Simulation summary

K2TlCu2Cl6 (C2/m, #12)
functional: r²SCAN
Curie temperature: 27 K
mean field temperature: 52 K
Curie Weiss temperature: 52 K
magnon bandwidth: 106 meV

Y3Mg3Pd2Al (P-62m)
functional: r²SCAN
interband ε2 (0.5 eV): 81
interband ε2 (0.75 eV): 48
interband ε2 (1 eV): 31
interband ε2 (1.25 eV): 27
interband ε2 (1.5 eV): 22
interband ε2 (2 eV): 19

BiCuS2 (Pm)
functional: r²SCAN
hole mass (at 4° from [10−1]): 0.40 m_e
hole mass (along b): 1.4 m_e
hole mass (at 24° from the normal to the bc plane): 1.9 m_e

tetraphosphorus hexasulfide (P4S6) (P21/c, #14)
functional: r2SCAN+rVV10
mean Bader basin volume (P): 17.0 Å³
mean Bader basin volume (S): 27.8 Å³

Cs6I3Cl2F (C2/m, #12)
functional: r2SCAN+rVV10
calculated least direct gap: 4.33 eV
calculated band gap with spin-orbit coupling: 4.04 eV

Al5O6(BO3) (Cmc21)
functional: r²SCAN
energy above hull: 0.0 meV/atom
cohesive energy: 6.51 eV/atom
density: 2.94 g/cm³
experiment: density 2.92 g/cm³ (ceramic, 99% dense)

Rb2KH3 (Immm, #71)
functional: r2SCAN+rVV10
quadrupole coupling size (K): 1.01 MHz
highest NQR line (K): 0.550 MHz

SrCoPH (P4/nmm, #129)
functional: r²SCAN
spin polarisation of current: 40 %

LiAcNH (P4/nmm)
functional: r²SCAN
electron effective mass: 0.39 electron masses

BaCe(PO4)2 (C2/c)
functional: r²SCAN
formation energy: -3.08 eV per atom

Tl3Tb2HoS6 (C2/m, #12)
functional: r2SCAN+rVV10
formation energy: -1.74 eV per atom

Ca3Ni6PtC2 (R-3m, #166)
functional: r²SCAN
interband ε2 (3 eV): 11
interband ε2 (5 eV): 6.6